Simulation summary

non-crystalline In–Ga–Zn oxide with [In]:[Ga]:[Zn] = 10:1:1, O atom (bonded to 4 In; 3.13 Å from the defect) at interstitial H (charge -1; as H on metal; nearest metals In at 1.8 Å, In at 2.8 Å, Zn at 2.9 Å, Ga at 3.2 Å and In at 3.2 Å) / HSE06 on r2SCAN geometries (remark: such values missed their lab check; a learned potential made the glass; usually not the lowest form at this charge; includes a lasting rearrangement of the glass) / C_Q(¹⁷O): -1.78 MHz
bare GaN(10-10), surface Ga atom (bonded to 3 N, and to O of the adsorbate; level with the adsorbate-free surface's top heavy atom) beside intact adsorbed O3, coverage 1.01 per nm² / PBEsol ΔSCF on r2SCAN+rVV10 geometries (remark: its lab check passed, but had no case like this; its calibration, in a metal, may not carry over; at best metastable, as a reacted form is lower) / EB(Ga 2p3/2) (adsorbate-free surface E_vac = 0, calibrated to one experimental line): 1121.91 eV
amorphous In-Zn-O with In:Zn = 5:1, In atom (bonded to 5 O; to 6 O without the defect; 2.64 Å from the defect) at an O vacancy (charge +2; the missing O was bonded to 3 In; nearest metals In at 2.5 Å, In at 2.6 Å, In at 2.6 Å, In at 3.4 Å and In at 3.4 Å) / r²SCAN (remark: not checked against measurements; a learned potential made the glass; without the cell's charged background, about 0.2 eV higher per unit of positive charge; with the core hole its sign may differ) / initial-state indium 1s core-electron binding energy minus its mean value in the film without defects: 0.60 eV / initial-state In 1s core-level binding energy shift relative to the same atom in the defect-free structure: 0.47 eV
As vacancy near the heterointerface of Al₀.₂₅Ga₀.₇₅As grown pseudomorphically on GaAs(001), Al₀.₂₅Ga₀.₇₅As side of interface 2, d = 7.8 Å, NN = 1 Al + 3 Ga / HSE06 (remark: one site in one model; one charge is only metastable; this method missed its lab check) / Et − Ev (+2/+1), Al₀.₂₅Ga₀.₇₅As: -0.17 eV / trap level (+2/+1) below EC of Al₀.₂₅Ga₀.₇₅As: 1.74 eV
reaction Co(CH3C(O)CHC(CH2)O)(acac)* → Co(acac)* + CH3C(O)CHC(CH2)O* on Si-terminated CoSi2(111), acac: acetylacetonate / harmonic transition-state theory on optB88-vdW//rev-vdW-DF2 (remark: the same calculation in rev-vdW-DF2 missed its lab check on barriers; the saddle has no imaginary mode on a rigid slab; the barrier may be too low, as DFT didn't follow the whole path) / log10(kf/s⁻¹) at 200 °C: 12.2 / log10(kf/s⁻¹) at 300 °C: 12.2 / log10(kf/s⁻¹) at 400 °C: 12.2 / common logarithm of the rate constant of the back reaction in s⁻¹ per site, at 300 °C and unit coverages: 7.0
4H-silicon carbide, nearest-neighbor B_Si–Al_Si pair, 4H polytype, charge -1, spin 1/2, on the hexagonal site of Si and the quasi-cubic site of Si, about Cs symmetry, nucleus: C with 3 Si at 1.86 Å, with the most spin / DD-PBE0 on HSE06 geometries / isotropic HFCC for ¹³C: 79.4 MHz / ¹³C anisotropic hyperfine parameter b (A∥ = a + 2b): 53.1 MHz / net spin within the atom's Voronoi cell: 0.589 electrons
m-hafnium dioxide, nearest-neighbor Ta_Hf–Al_Hf pair, minimum-energy configuration at every charge state / r²SCAN (remark: its two charges lie on unlike sites or axes; not checked against measurements) / (0/-1) level relative to the valence band maximum: 4.13 eV / shift per unit pressure of the (0/-1) defect level measured from the valence band edge, ET − EV: 19 meV/GPa / pressure derivative of the (0/-1) level depth below the conduction-band minimum: -14 meV/GPa
the gas-phase ligand exchange Ti(CH3)2F2 + Al(CH3)3 → Ti(CH3)3F + Al(CH3)2F / collision-limit rate theory on PBE0-D3(BJ)//ωB97X-D3(BJ) (remark: not checked against measurements; no saddle was found, and the real rate may be far lower) / upper-bound log₁₀[k∞(100 °C)/(cm³ molec⁻¹ s⁻¹)]: -11.9 / upper-bound log₁₀[k∞(200 °C)/(cm³ molec⁻¹ s⁻¹)]: -11.2 / upper-bound log₁₀[k∞(300 °C)/(cm³ molec⁻¹ s⁻¹)]: -10.7 / upper-bound log₁₀[k∞(400 °C)/(cm³ molec⁻¹ s⁻¹)]: -10.4
Si on C's site near the interface of nitrided SiO2 on 4H-SiC(11-20), 3.8 Å into the 4H-SiC from interface 2, at a site bonded to 4 Si, Fermi level at the VBM of 4H-SiC, against Si and graphite / r²SCAN (remark: one site in one model; not checked against measurements) / ΔEf, charge state +2: 4.53 eV / ΔEf, charge state +1: 4.19 eV / ΔEf, charge state 0: 4.35 eV
non-crystalline In–Ga–Zn oxide with [In]:[Ga]:[Zn] = 2:3:1, O atom (bonded to 2 Ga and 1 Zn; 3.11 Å from the defect) at interstitial H (charge +1; as a hydroxyl; nearest metals Ga at 2.4 Å, In at 2.5 Å, Ga at 2.5 Å, Ga at 2.8 Å and Ga at 3.0 Å) / r²SCAN (remark: not checked against measurements; a learned potential made the glass; includes a lasting rearrangement of the glass; without the cell's charged background, about 0.2 eV higher per unit of positive charge; with the core hole its sign may differ) / initial-state oxygen 1s core-electron binding energy minus its mean value in the film without defects: -0.05 eV / initial-state O 1s core-level binding energy shift relative to the same atom in the defect-free structure: -0.01 eV
non-crystalline In–Ga–Zn oxide with [In]:[Ga]:[Zn] = 1:4:1, O atom (bonded to 1 In, 1 Ga and 1 Zn; 3.05 Å from the defect) at an O vacancy with one H 2.6 Å away (charge -1; as H on metal; the missing O was bonded to 1 In and 2 Ga; the metals nearest to the vacant site are Ga at 1.4 Å, In at 1.9 Å, Ga at 2.1 Å, Zn at 3.1 Å and Ga at 3.4 Å) / r²SCAN (remark: not checked against measurements; a learned potential made the glass; metals trap two of the electrons, and in HSE06 such forms are almost never as stable as charge +1; without the cell's charged background, about 0.2 eV higher per unit of positive charge; with the core hole its sign may differ) / initial-state oxygen 1s core-electron binding energy minus its mean value in the film without defects: -0.46 eV / initial-state O 1s core-level binding energy shift relative to the same atom in the defect-free structure: -0.28 eV
W_Si near the Si₄O₅N₂/Si(001) interface, interface 2, depth 1.4 Å into a-Si₄O₅N₂, CN(N) = 1, CN(O) = 3 / TASK (remark: one site in one model; one charge is only metastable; includes a wider rearrangement of the stack; the same calculation in HSE06 missed its lab check) / energy of the +2/+1 charge transition level above the valence-band maximum of silicon: -0.93 eV
Ru (P63/mmc), Al-Ti pair (Al on Ru's site and Ti on Ru's site), 96-site supercell, 5.05 Å apart, on lattice sites 5.06 Å apart, sharing 1 host neighbour / RPBE on rescaled r2SCAN geometries (remark: the same calculation in r2SCAN missed its lab check on indium's pairs in Cu and Ag) / binding energy (positive for attraction): 0.039 eV
the aqueous cleavage of the Si-Si bond of Si(OSiH3)(SiH3)(OH)-SiH3 (a cluster model of silicon with oxygen) by F⁻, 3 further explicit waters, etchant at 1 mol/L, associative path / r2SCAN-D4/SMD//B3LYP-D4 (remark: this method missed its lab check; no saddle was found, so a constrained structure stands in for it; in ωB97M-V/SMD it lies below a neighboring minimum, so is no barrier from that side) / G(TS1) − G(separated reactants) for Si–F formation at 25 °C: 20.1 kJ mol⁻¹
Al₈SbAs₇ (No. 216), point defect Ca_Al, ordered alloy, 16e, As×4 at 2.48 Å on average / r²SCAN / dNN(Ca–As) at q = -1: 2.76 angstrom / displacement of Ca from the lattice site in charge state -1: 0.04 angstrom
gas-phase reaction Hf(CH3O)3Cp + SiH(OSiH3)3 → HfH(CH3O)3 + Si(OSiH3)3(cyclo[CHCHCHCHCH]), second reactant: a molecular model of a hydride; surface modeled: silica / ωB97X-D3(BJ) / interatomic distance R(Hf-H) of the newly created bond in the first product: 1.87 angstrom / Mayer bond order between the newly bonded Hf and H atoms in the first product: 0.95 / partial atomic charge (Hirshfeld) on Hf in product 1: 0.79 e / r(Si–C) for the bond formed in the second product: 1.87 angstrom / Mayer bond order of the second product's new silicon–carbon bond: 0.98 / Hirshfeld charge of the reaction-site Si atom in the second product: 0.56 e
amorphous In-Ga-O with In:Ga = 1:5, O atom (neighbours Ga at 1.82 Å (which has 4 O), Ga at 1.86 Å (5 O), Ga at 2.10 Å (5 O); 2.21 Å from the defect) at an O vacancy (charge +2; the missing O was bonded to 3 Ga; nearest metals Ga at 2.0 Å, Ga at 2.0 Å, Ga at 2.3 Å, Ga at 2.8 Å and Ga at 3.0 Å) / r²SCAN (remark: not checked against measurements; a learned potential made the glass; without the cell's charged background, about 0.2 eV higher per unit of positive charge; with the core hole its sign may differ) / initial-state oxygen 1s core-electron binding energy minus its mean value in the film without defects: 0.44 eV / initial-state O 1s core-level binding energy shift relative to the same atom in the defect-free structure: 0.99 eV
rutile stannic oxide, point defect Bi_Sn, minimum-energy configuration at every charge state / r²SCAN (remark: not checked against measurements) / relaxation volume in charge state +1 with the Fermi level at the valence band maximum: 3.3 Å^3 / relaxation volume at charge +1, Fermi level at the bottom of the conduction band: 11.8 Å^3 / slope of defect formation energy vs. (001) biaxial tensile strain, charge state +1, Fermi level at VBM: -27 meV/% / strain sensitivity of the charged-state formation energy at the VBM, q = +1, uniaxial tensile stress along [100], signed per unit tensile strain: -5 meV/%
OH-terminated m-ZrO₂(001) (7.5 bridging OH nm⁻²), C atom (in C4H10Al; bonded to 2 H, C and Al; one of 2 alike) of the adsorbed product of the step O-H* + AlEt3 → O-AlEt2* + C2H6, adsorbate coverage of 0.93 per nm² / HSE06 ΔSCF on r2SCAN+rVV10 geometries (remark: not checked against measurements; the product may have lower forms) / binding-energy shift ΔEB of the C 1s level relative to C with 2 H, C and Al as neighbors in gaseous Et3Al: -1.35 eV
wurtzite AlN (P63mc), Zn on Al's site next to a vacancy of N, charge -1, spin 1/2, about Cs symmetry, nucleus: Al with 3 N at 1.88 to 1.91 Å, with the most spin / HSE06 (remark: the isotropic part lacks core polarization) / ²⁷Al principal hyperfine constant Aii (smallest in magnitude): 278 MHz / ²⁷Al principal hyperfine constant Aii (middle in magnitude): 280 MHz / largest-magnitude principal value of the ²⁷Al hyperfine tensor: 336 MHz
HfZrO₄ (HZO) (No. 2), point defect Ptᵢ, ordered phase of the alloy, optimal growth conditions for incorporation, Pt chemical potential 0 eV relative to its elemental reference / r2SCAN with HSE06 band edges (remark: a lower state may be missing; an unsure finite-size correction; not checked against measurements) / E_f(q = +4, EF = E_VBM): -3.13 eV / E_f(q = +3, EF = E_VBM): -2.15 eV
beta-Ga2O3 (C2/m), S on O's site next to a vacancy of O, charge +1, spin 1/2, on the O site with 3 Ga at a mean 1.91 Å and the O site with 3 Ga at a mean 1.91 Å, about C1 symmetry, nucleus: Ga with 5 O at 1.90 to 2.02 Å, 3.54 Å from the atom with the most spin / HSE06 (remark: this charge is never the stable one) / CQ(⁶⁹Ga): 27.8 MHz / η_EFG: 0.10 / net spin within the atom's Voronoi cell: 0.058 electrons / l = 0 projected spin population in the atom's PAW sphere: 0.005 electrons / PAW-sphere p spin population of the atom: 0.007 electrons / d-orbital spin population in the atom's PAW sphere: 0.004 electrons
gaseous MgMe(OH), name: hydroxo(methyl)magnesium / binary-encounter-Bethe (BEB) theory on G0W0 levels//ωB97X-D3(BJ) (remark: not checked against measurements) / ⟨σ_ion v⟩ for Maxwellian electrons at kT_e = 2 eV: 2.8e-16 m³/s / ⟨σ_ion v⟩ for Maxwellian electrons at kT_e = 3 eV: 2.2e-15 m³/s / ⟨σ_ion v⟩ for Maxwellian electrons at kT_e = 5 eV: 1.3e-14 m³/s / ⟨σ_ion v⟩ for Maxwellian electrons at kT_e = 10 eV: 6.5e-14 m³/s
amorphous In-Ga-O with In:Ga = 1:1, H atom (of a hydroxyl; nearest O at 0.970 and 2.28 Å; its O has In at 2.16 Å (which has 6 O), In at 2.19 Å (6 O), In at 2.40 Å (4 O)) at interstitial H (charge -1; as a hydroxyl; nearest metals In at 2.5 Å, In at 2.5 Å, In at 2.6 Å, In at 2.8 Å and Ga at 3.0 Å) / HSE06 on r2SCAN geometries (remark: such values missed their lab check, which had only other elements; a learned potential made the glass; metals trap two of the electrons, and in HSE06 such forms are almost never as stable as charge +1; includes a lasting rearrangement of the glass) / nuclear quadrupole coupling constant C_Q of ²H: 0.292 MHz / quadrupolar asymmetry: 0.01
the aqueous cleavage of the Si-N bond of SiF3-N(SiH3)2 (a cluster model of silicon nitride) by water, 4 further explicit waters, in pure water, associative path / ωB97M-V/C-PCM//B3LYP-D4 (remark: this method missed its lab check) / ΔGRC relative to isolated reactants (T = 25 °C): 34.0 kJ mol⁻¹ / ΔG of the first intermediate (adduct) vs. separated reactants at 25 °C: 18.3 kJ mol⁻¹ / ΔG of TS2 vs. separated reactants (H transfer, 25 °C): 22.4 kJ mol⁻¹ / free energy of intermediate 2 (an adduct) with respect to the isolated reactants at 25 °C: 19.8 kJ mol⁻¹ / ΔG‡ for H transfer via TS3 measured from the separated reactants at 25 °C: 41.7 kJ mol⁻¹ / ΔG(INT3, adduct) vs. separated reactants at 25 °C: 13.1 kJ mol⁻¹
aqueous-phase oxidation of the Si-Si bond of SiH(OSiH₃)(SiH₃)-SiH₃ (Si native-oxide cluster model) by H₂O₂ + HF, stepwise oxidation by 1 molar preassociated etchant with 3 added explicit waters / ωB97M-V/C-PCM//B3LYP-D4 (remark: this method missed its lab check; in ωB97M-V/SMD it lies below a neighboring minimum, so is no barrier from that side) / Gibbs activation energy ΔG‡ of TS1 measured from the separate reactants (2 H transfers with formation of the Si-O bond, 25 °C): 81.7 kJ mol⁻¹
bond cleavage in CH₃CH₂OH* yielding CH₂CH₂OH* and H* on the (110) facet of Mo after preadsorption of 2.3 C5H4Et per nm², in-plane cell area 1.75 nm² / RPBE//rev-vdW-DF2 (remark: not checked against measurements) / ΔEr (each adsorbed species calculated separately): 0.92 eV
an extra Y atom in phosphosilicate glass with one P to eight Si, charge +1, Fermi level at mid-gap, mean over cells' lowest sites / PBEsol on r2SCAN geometries (remark: not checked against measurements; the glass is a bond-switching model) / solution energy referenced to bulk Y: -3.32 eV / dissolution energy with respect to a free Y atom: -7.93 eV
the gas-phase dissociation SbH2(NiPr2) → SbH(NiPr2) + H / r2SCAN-D4//ωB97X-D3(BJ) (remark: not checked against measurements) / 0 K bond dissociation energy: 2.48 eV
gaseous MoH2F2, name: difluorodihydridomolybdenum / binary-encounter-Bethe (BEB) theory on G0W0 levels//ωB97X-D3(BJ) (remark: not checked against measurements; a ground state's spin is unsure) / σ_max (total electron-impact ionization): 8.12 Å² / energy of the electron-impact ionisation cross-section maximum: 91 eV
gaseous Mn(CF3)(CO)5, name: pentacarbonyl(trifluoromethyl)manganese / ωB97X-D3(BJ) / q_Hirshfeld(Mn): -0.06 e / CF3 Hirshfeld charge: -0.26 e / min. signed Hirshfeld charge on one CO ligand: 0.02 e / most positive Hirshfeld charge on a single CO ligand: 0.07 e
O vacancy holding one H in amorphous Sn-Zn oxide (Sn:Zn = 1:2), n-type limit (EF at the CBM), references ½O₂ and ½H₂ / HSE06 (relaxed in HSE06) (remark: a learned potential made the glass; not checked against measurements) / std. dev. of formation energy over sites, q = +1: 0.28 eV